DFT results

According to r2SCAN, boron on the carbon site (site 2 of 6) in silicon carbide [Pm] (1 in 12) has an a of 5.543 Å, a unit-cell parameter b of 3.046 Å, a length of lattice vector c of 7.795 Å, a mean distance between the dopant and its 4 nearest neighbours of 1.938 Å and a ΔV_atom/V_atom of 0.718 %. According to r2SCAN, aluminum on the gallium site in A15 GaMo3 (1 in 8) has an a of 4.946 Å, a mean distance between the dopant and its 12 nearest neighbours of 2.763 Å and a ΔV_atom/V_atom of 0.036 %. According to PBE, gallium on the zinc site in B2 ZnMn (1 in 16) has an a of 3.021 Å, a mean distance between the dopant and its 8 nearest neighbours of 2.616 Å and a ΔV_atom/V_atom of 0.273 %. At the PBE level, Li4SrS2Br2 [P4/mmm] shows an a of 4.458 Å and a length of lattice vector c of 10.82 Å. According to PBEsol, ordered ZnSn0.5Ge0.5O3 [R3] has an a of 5.161 Å and a length of lattice vector c of 13.58 Å. At the PBEsol level, antimony on the sulfur site in PbBaS2 [R-3m] (1 in 14) shows an a of 4.382 Å, a length of lattice vector c of 21.23 Å, a mean distance between the dopant and its 6 nearest neighbours of 3.208 Å and a ΔV_atom/V_atom of 1.776 %. At the PBE+D3(BJ) level, bromine on the selenium site (site 2 of 2) in ordered GaSe0.5S0.5 [P3m1] (1 in 8) shows an a of 3.709 Å, a length of lattice vector c of 15.61 Å, a mean distance between the dopant and its 3 nearest neighbours of 2.683 Å and a ΔV_atom/V_atom of 0.714 %. At the rev-vdW-DF2 level, Cl substituting for S in W2STe3 [P3m1] (1 in 4) shows an a of 3.444 Å, a length of lattice vector c of 13.68 Å, a mean distance between the dopant and its 3 nearest neighbours of 2.560 Å and a ΔV_atom/V_atom of 0.369 %.